amorphous oxide with a metal composition of In:Ga:Zn = 2:1:3, In atom (bonded to 5 O at 2.10 to 2.54 Å), quenched structure 4, no defects; r2SCAN with semicore states (remark: such values missed their lab check, which had only other elements; a learned potential made the glass); indium-115 quadrupolar coupling C_Q: -90 MHz